First-principles data

Ir2Os2SiTi2Zn (R-3m) by r²SCAN => ρ 14.36 g/cm³, energy relative to competing phases 9 meV per atom, atomisation energy per atom 6.46 eV atom⁻¹, DOS at E_F 0.01 per eV per atom
AlGdO6W (Pna21) by r²SCAN => ρ 7.64 g/cm³, energy relative to competing phases -14 meV per atom, atomisation energy per atom 6.71 eV atom⁻¹
Al2Ti2SnGeSiO13 (P3), temperature: 300 by Boltzmann equation in r²SCAN => orientationally averaged κ_lat at 300 K from r2SCAN 11.7 W/m·K, lattice thermal conductivity along the least conductive direction at 300 K (BTE, r2SCAN) 7.71 W/m·K, κ_L,max/κ_L,min at 300 K (r2SCAN, BTE) 1.77, mean phonon Γ/ω at 300 K (r2SCAN BTE) 1.20 %, wave-like tunneling fraction of the lattice thermal conductivity at 300 K from the Boltzmann transport equation with r2SCAN 3.00 %
Cl3F12In2P2Sb (P1), gap: G0W0 by the Bethe-Salpeter equation (on r²SCAN's bands) => BSE-calculated electron–hole binding energy of the lowest-lying spin-singlet exciton 1.715 eV, energy separation from S_1 to the first bright excitonic state 441 meV, energy of the first non-dark singlet exciton relative to the lowest singlet 0.000 meV, total oscillator strength of the lowest bright exciton 0.53 per nm³, f_osc (first bright exciton, optimal polarization) 1.6 per nm³, singlet–triplet energy gap ΔE_ST 1015.9 meV
Ir2Si (Fm-3m) by LDA => incompressibility 290 GPa
FeO16SbTi6 (C2/m) by r²SCAN+U => min. optical phonon freq. (Γ point) 69 cm⁻¹
FIOSn2 (Ccc2) by r²SCAN => calculated E_gap 1.51 eV
Al3FO12Si3Tl4 (P-43n), temperature: 300 by Boltzmann equation in PET-MAD, on a structure that the potential relaxed and DFT didn't => direction-averaged lattice thermal conductivity at 300 K from the phonon BTE with a machine-learning interatomic potential 1.34 W/m·K, largest eigenvalue of the κ_l tensor at 300 K (MLIP + BTE) 1.34 W/m·K, phonon thermal conductivity κ_ph in the direction where it is lowest, from the Boltzmann equation with an ML potential at 300 K 1.34 W/m·K, anisotropy factor κ_lat(max)/κ_lat(min) at T = 300 K from the BTE with MLIP force constants 1.00, mean phonon thermal conductivity κ_ph at 300 K for isotopically pure material (Boltzmann transport, machine-learned force field) 1.34 W/m·K, mode-averaged relative phonon linewidth ⟨Γ/ω⟩ (MLFF + BTE, 300 K) 4.89 %